Computed values

Si(100)-(2×1):Cl with one Cl per dimer atom, etch step (*Si)2(*SiCl)SiCl + HCl(g) → (*Si)(*SiCl)SiCl2 + *SiH (HCl breaking the Si-Si back bond; biaxially strained by -2%), A_cell = 1.14 nm² | transition-state theory on r²SCAN+rVV10 (remark: this method missed its lab check on barriers; a higher saddle may lie on the way; a lower path may exist) | log10 of the rate of crossing the barrier in s⁻¹ (from the gas at 1 Torr, per free site, 25 °C) -25.2 | log10 of the rate of crossing the barrier in s⁻¹ (from the gas at 1 Torr, per free site, 250 °C) -13.2 | log10 of the rate of crossing the barrier in s⁻¹ (from the gas at 1 Torr, per free site, 600 °C) -6.7 | log10 of the rate constant of crossing the barrier in s⁻¹ (from the adsorbed state, 25 °C) -19.4 | log10 of the rate constant of crossing the barrier in s⁻¹ (from the adsorbed state, 250 °C) -6.5
amorphous SiO2 surface with 4.1 OH nm⁻², etch step (*O)SiF3 + HF(g) → *OH + SiF4(g) (HF breaking the last Si-O back bond, with a neighbouring group of the surface as the proton's relay; once the site has reacted with 2 HF), four-coordinate silicon site, initial bond distances 1.56, 1.57 and 1.57 Å to fluorine and 1.60 Å to oxygen, 1.45 nm² cell | transition-state theory on ωB97M-V//r²SCAN+rVV10 with a CCSD(T) cluster correction (remark: r2SCAN+rVV10 missed its lab check on barriers; a lower path may exist; one patch of a glass that a learned potential made; one site of one small amorphous model; the surface is metastable, as it has a lower form) | log10 of the rate of crossing the barrier in s⁻¹ (from the gas at 1 Torr, per free site, 25 °C) -5.7 | log10 of the rate of crossing the barrier in s⁻¹ (from the gas at 1 Torr, per free site, 250 °C) -2.7 | log10 of the rate of crossing the barrier in s⁻¹ (from the gas at 1 Torr, per free site, 600 °C) -1.0 | log10 of the rate constant of crossing the barrier in s⁻¹ (from the adsorbed state, 25 °C) -4.4 | log10 of the rate constant of crossing the barrier in s⁻¹ (from the adsorbed state, 250 °C) 2.3 | log10 of the rate constant of crossing the barrier in s⁻¹ (from the adsorbed state, 600 °C) 5.9